First-principles data

We ran the study of a defect in DD-RSH-CAM (with r2SCAN's lattice and size correction) on a vacant S site (VS) in ZnHg2S3 (Cmc21) and found that its energy distance from the anion vacancy's deepest charge transition level to the closer band edge with the DD-RSH-CAM hybrid functional is 0.45 eV and its E_C − E_D (DD-RSH-CAM) is 0.45 eV.